Compound; Symmetry; System; Functional; Remark; Result
clean Mo(110); -; "reaction MoCl5 → MoCl4* + Cl* at a full inhibitor layer of trimethoxy(phenyl)silane (bound by SiPh(OMe)3 → SiC9H13O3* + ½ H2; 1.3 per nm²), less one molecule per cell,, slab cell with a surface area of 1.54 nm²"; r2SCAN+rVV10; "not checked against measurements; other bonds change too"; reaction energy before product desorption, relative to the separated reactants -8.97 eV
gas-phase reaction Mo(OEt)5 → Mo(OEt)4 + OEt; -; -; ωB97M(2)//PBE0-D3(BJ); not checked against measurements; bond dissociation enthalpy (BDE) at 298 K 320.8 kJ/mol
amorphous SiO2 slab bearing 4.1 surface Si-CH3 groups per nm²; -; "reaction HfCp(NMe2)3 → Hf(C5H5)(NMe2)2* + NMe2* (opening one of the surface's Si-O bonds; HfCp(NMe2)3 = (cyclopentadienyl)tris(dimethylamido)hafnium), at a gas pressure of 10 Pa, in a 1.45 nm² simulation cell"; transition-state theory on ωB97M-V//r2SCAN+rVV10; "r2SCAN+rVV10 missed its lab check on sticking probabilities; an unconfirmed saddle; may include the release of crowding strain; one patch of a glass that a learned potential made; the slab may have a lower form; with estimated vibrations"; "kB T² d ln k/dT for the reaction from the adsorbed state at 250 °C 1.00 eV; common logarithm of the forward reaction rate coefficient (per second, from the adsorbed state) at 250 °C 2.4; log10 kr (reverse reaction, kr in s⁻¹) at 250 °C 5.7; base-10 logarithm of the per-site forward rate in s⁻¹ at 250 °C, assuming no reverse reaction -5.1"
diffusion of the Ru self-interstitial along the coincidence interface of RuAl(110) with Ti(0001); -; 10:18 coincidence cell, rotation angle 5.3°, Ti strained by -2.2% and -4.2%; r²SCAN; "this method missed its lab check; an idealized interface"; "barrier height for diffusive migration along [001] 1.47 eV; barrier height for diffusive migration along [1-10] 1.47 eV; minimum migration barrier over directions, relative to the bulk value 1.40 eV; migration barrier in the easiest direction minus the bulk's, plus the segregation energy -2.92 eV"
free-standing (001) slab of polar orthorhombic (Pca21) Hf0.5Zr0.5O2 with 6 cation layers; -; polar along c, Hf and Zr ordered in alternate layers, positive face carrying 1 extra OH⁻ and negative face 1 extra H⁺ per 26 Å²; r2SCAN+rVV10; not checked against measurements; "average bond distance in metal layer 1 counting from the positively polarised surface 2.086 Å; average bond distance in metal layer 2 counting from the positively polarised surface 2.143 Å; average bond distance in metal layer 3 counting from the positively polarised surface 2.141 Å; average bond distance in metal layer 4 counting from the positively polarised surface 2.140 Å; average bond distance in metal layer 5 counting from the positively polarised surface 2.140 Å; average bond distance in metal layer 6 counting from the positively polarised surface 2.100 Å"
reaction [La(OH)4(H2O)2]⁻ (octahedral, singlet) → [La(OH)4(H2O)]⁻ (trigonal bipyramidal, singlet) in water; -; balancing H2O in the liquid state; ωB97M-V/SMD//B3LYP-D4 with 12 explicit outer waters and a learned potential's vibrations; "not checked against measurements; unsure by about 10 kJ/mol"; standard-state Gibbs free energy change (25 °C) 15.0 kJ/mol
gas-phase dissociation AlMe2(SiH3) → AlMe(SiH3) + CH3; -; -; ωB97M-V//ωB97X-D3(BJ); not checked against measurements; dissociation energy at 0 K 3.53 eV
otherwise clean Si(001)-2×1 with one Sb atom in the nearest top site of the same kind that isn't bonded to the site; -; reaction H* + H* → H2(g) (recombinative desorption) at neighbouring atoms of two dimers in one row (Si-H and Si-H), lateral cell area of 2.36 nm²; rev-vdW-DF2//r2SCAN+rVV10; "not checked against measurements; a bare dimer is flat rather than buckled in some state; includes a rearrangement after desorption"; energy required to desorb the gaseous product -0.41 eV
Si; Fd-3m; sheared along [100] on (001), cell otherwise free to relax; r²SCAN; -; ΔV/V0 at shear strain γ = 21% -1.5 %
bare tetragonal W2N(001), of the β-Mo2N type; -; reaction aniline → C6H6N* + H* (by C-H scission, on the surface's metal atoms), slab cell with a surface area of 1.46 nm²; rev-vdW-DF2//r2SCAN+rVV10; "not checked against measurements; its electronic state is in doubt; the slab has a lower form"; E(adsorbed products) − E(separated reactants), with the surface annealed -3.28 eV
a-Ta2O5 slab with 4.7 surface OH per nm²; -; "reaction O-H* + HfCl4 → O-HfCl3* + HCl at a full inhibitor layer of ethanol (bound by EtOH + OH* → C2H5O* + H2O; 4.7 per nm²), less one molecule per cell,, slab cell with a surface area of 1.27 nm²"; r2SCAN+rVV10; "one patch of a glass that a learned potential made; the slab has a lower form"; "Bader charge on the reacting O atom in the transition state -1.31 e; Bader charge on the reacting H atom in the transition state 0.46 e; Bader charge on the reacting Hf atom in the transition state 2.56 e; Bader charge on the reacting Cl atom in the transition state -0.50 e"
gas-phase reaction BiH2(NEt2) → BiH2 + NEt2; -; -; a collision-limit estimate on ωB97M(2)//PBE0-D3(BJ); not checked against measurements; "log10 of the upper-bound first-order rate constant (s⁻¹) in the high-pressure limit at 200 °C 0.4; log10 of the upper-bound first-order rate constant (s⁻¹) in the high-pressure limit at 300 °C 3.5; log10 of the upper-bound first-order rate constant (s⁻¹) in the high-pressure limit at 400 °C 5.7"
Be + B system (two neutral atoms in free space); -; lowest-energy state found, with respect to the isolated atoms; scalar-relativistic LDA; not checked against measurements; "pair interaction energy at an interatomic distance of 0.05 Å 4341.5 eV; pair interaction energy at an interatomic distance of 0.07 Å 2807.9 eV; pair interaction energy at an interatomic distance of 0.1 Å 1719.8 eV; pair interaction energy at an interatomic distance of 0.125 Å 1243.3 eV; pair interaction energy at an interatomic distance of 0.15 Å 940.5 eV; pair interaction energy at an interatomic distance of 0.2 Å 581.7 eV"
a free-standing (001) film of 6 cation layers cut from monoclinic (P21/c) HfO2; -; with 2 H2O taken up on each face per 26 Å² cell; r2SCAN+rVV10; not checked against measurements; relative energy (references: bulk monoclinic P21/c and free H2O, 0 K) -9.8 meV per cation
Ca-doped Sr4Ti3O10 (Ruddlesden-Popper phase, 4 Sr replaced per 2 formula units); -; lowest arrangement found, stress-free, space group Aea2, the ideal Ruddlesden-Popper cell's axes a ≤ b, single domain at 0 K and fixed strain; r2SCAN+rVV10 with PBEsol's Born charges and ε∞; "this method missed its lab check; the Ruddlesden-Popper cell can't hold tilts that may lower it; the cell is polar, so this may be a frozen ferroelectric's response"; "orientationally averaged static dielectric constant 110; static εr (E ∥ a) 145; static permittivity in the b direction 145; static dielectric tensor component εcc 38.1"
layered hexagonal GaN doped with 16.7 cat% Sc, held flat; -; εxx = εyy = 0% referred to the wurtzite phase's (0001) plane, one SQS realization, Ga40Sc8N48; GGA-PBEsol; not checked against measurements; energy above the wurtzite film 424.9 meV per formula unit